DFT results

We ran HSE06 on a complex of a Hf vacancy and an O vacancy (V_Hf–V_O) in ordered Hf0.5Zr0.5O2 [#7] (polar orthorhombic phase, Hf and Zr in alternate (001) planes, charge -3, spin 1/2, on the O site with 2 Hf and 1 Zr at a mean 2.11 Å, about C1 symmetry, nucleus: Hf with 6 O at 2.02 to 2.23 Å, 3.54 Å from the atom with the most spin) (remark: hardly checked against measurements for such a metal; the isotropic part lacks core polarization) and found that its ¹⁷⁷Hf Fermi contact hyperfine interaction is 103 MHz and its ¹⁷⁷Hf dipolar HFC A_dip (A∥ = A_iso + 2A_dip) is 10.1 MHz.
When Cr incorporated on the Hf sublattice (Cr_Hf) in monoclinic hafnium oxide [#14] (charge -2, spin 2, about C1 symmetry, nucleus: Hf with 7 O at 2.04 to 2.28 Å, 3.48 Å from the atom with the most spin, mean of 2 alike) is calculated with PBEsol on HSE06 geometries (remark: hardly checked against measurements for such a metal; the isotropic part lacks core polarization), the ¹⁷⁷Hf Fermi contact hyperfine interaction is 2.03 MHz and the ¹⁷⁷Hf dipolar HFC A_dip (A∥ = A_iso + 2A_dip) is 0.10 MHz.
We ran HSE06 on a Hf vacancy (V_Hf) in zircon-type hafnium silicate (charge +1, spin 1/2, about C1 symmetry, nucleus: Hf with 8 O at 2.09 to 2.28 Å, 4.56 Å from the atom with the most spin) (remark: the state is in doubt; the isotropic part lacks core polarization) and found that its ¹⁷⁷Hf Fermi contact hyperfine interaction is -1.14 MHz and its ¹⁷⁷Hf dipolar HFC A_dip (A∥ = A_iso + 2A_dip) is 0.05 MHz.